compound & case & theory & remark & energy to desorb the etch product [eV] \\
\hline
fluorinated α-Al2O3(0001) with 10.2 F/nm² & reaction Al(THF)2* + 3 F* → Al vacancy + AlF3(THF)2(g) at a top Al atom (originally bonded to 3 F and 3 O), 1.37 nm² cell of a rebuilt version of the surface & RPBE//r²SCAN+rVV10 & not checked against measurements; a state may be metastable; the surface has many rebuilt forms, and lower ones may exist & 1.70 \\
GaF3 (01-12) facet at its site of sixfold coordination & reaction Ga(hfac)3* → Ga vacancy + Ga(hfac)3(g) at a top Ga atom (originally bonded to 6 F), A = 2.01 nm² per surface cell & r²SCAN+rVV10 & not checked against measurements; a state may be metastable & 2.83 \\